Calculated properties

orthorhombic RuCu2Al6 in Cmmm, orthorhombic, lead on the aluminum site (next to 2 Cu and 2 Ru), 8.33% Pb-doped by WC → density of states within about 0.4 eV of the Fermi level 0.449 states/eV per atom
TaMoS3Se in P3m1 by vdW-DF-cx (remark: doubtful) → density of states within about 0.4 eV of the Fermi level 0.344 states/eV per atom
cubic SbO in Pm-3m, cubic by PBEsol → density of states within about 0.4 eV of the Fermi level 0.237 states/eV per atom
cubic Ti2ReRu in Fm-3m, cubic, tungsten on the rhenium site, 1/8 substitution by PBE → density of states within about 0.4 eV of the Fermi level 0.698 states/eV per atom